Calculated properties

## Al3Ga4P2As5 (R3m, #160), Si_Ga center (site 3 of 4), 1 of 12 replaced
HSE06 hybrid DFT results
theoretical width of the largest electronic gap close to EF: 1.659 eV
theoretical occupied-unoccupied gap: 0.000 eV

## Ga4Rh5Ti(110) slab (P4/mmm, #123), 4.2 Å thick film
DFT (PBEsol) results
density of states N(E) averaged over approximately EF ± 0.2 eV: 0.661 states/eV per atom

## ZnNiIrSr (R3m, #160)
DFT (PBEsol) results
ΘD (elastic): 244.4 K

## CrAgO3F (C2/m, #12)
r2SCAN meta-GGA results
theoretical width of the largest electronic gap close to EF: 1.524 eV
theoretical occupied-unoccupied gap: 1.524 eV

## PbGeSi3 (Imm2, #44)
DFT-LDA results
density of states N(E) averaged over approximately EF ± 0.4 eV: 0.071 states/eV per atom

## AlGa2PSb2 (P1, #1), As_P center (next to 3 Al and 1 Ga), 1 of 6 replaced
r2SCAN meta-GGA results
theoretical width of the largest electronic gap close to EF: 0.573 eV
theoretical occupied-unoccupied gap: 0.573 eV

## ordered Ga0.75Al0.25P0.5Sb0.5 (Cmm2, #35), Sn_Ga center (site 2 of 2), 1 of 12 replaced
PET-OMat-S (machine-learned potential) results
substitution energy: 0.75 eV

## Cu5Ag2Ni (Pmmm, #47)
DFT-LDA results
density of states N(E) averaged over approximately EF ± 0.4 eV: 0.441 states/eV per atom